DFT results

## PdNiAuIn (Pmmm), -2% biaxial strain in the (001) plane
HSE03 results
remark: doubtful
mean Fermi velocity: 6.321 10⁵ m/s

## In3Ge (I4/mmm), on the lattice of In3Sn
BEEF-vdW results
mean Fermi velocity: 9.178 10⁵ m/s

## Zr3Te (Pm-3m), on the lattice of Ti3Te
HSE06 results
remark: doubtful
mean Fermi velocity: 4.769 10⁵ m/s

## PtCd$_{3}$ (P4/mmm, tetragonal)
HSE12s results
remark: doubtful
mean Fermi velocity: 11.01 10⁵ m/s

## RhAuSn$_{2}$ (P$\bar{3}$m1, trigonal)
AM05 results
remark: doubtful
mean Fermi velocity: 8.054 10⁵ m/s

## copper(II) selenide (Pmmn, orthorhombic), same cell size and shape as CuTe
LDA results
remark: doubtful
mean Fermi velocity: 4.142 10⁵ m/s

## IrAu$_{3}$ (Pm$\bar{3}$m, cubic)
r2SCAN results
mean Fermi velocity: 4.121 10⁵ m/s
Drude plasma energy (mean over directions): 5.370 eV
resistivity times mean free path, ρλ (mean over directions): 9.146 10⁻¹⁶ Ω m²

## GaAs (P63/mmc)
HSE06 results
remark: doubtful
mean Fermi velocity: 9.757 10⁵ m/s

## TaGe (Cmcm, orthorhombic), same cell size and shape as HfGe
r2SCAN+SOC results
remark: doubtful
mean Fermi velocity: 4.904 10⁵ m/s

## HgHf$_{2}$Ti (P4/mmm, tetragonal)
mBEEF results
mean Fermi velocity: 2.788 10⁵ m/s

## PtCd (P4/nmm, tetragonal)
optB88-vdW results
remark: doubtful
mean Fermi velocity: 6.682 10⁵ m/s

## CeAu2Al (Fm-3m), on the lattice of CeAu2In
PBEsol results
remark: doubtful
mean Fermi velocity: 2.011 10⁵ m/s

## TiIn (P2$_{1}$/m, monoclinic)
r2SCAN results
remark: doubtful
mean Fermi velocity: 2.548 10⁵ m/s

## Al2ScSn (P4/mmm), on the lattice of Mg2ScSn
r2SCAN results
remark: doubtful
mean Fermi velocity: 6.023 10⁵ m/s

## B2 MnPd (Pm-3m), -1% biaxial strain in the (110) plane
r2SCAN results
remark: not the ground state; doubtful
mean Fermi velocity: 5.635 10⁵ m/s

## Cu$_{2}$AgZn (P4/mmm, tetragonal)
WC results
remark: doubtful
mean Fermi velocity: 10.33 10⁵ m/s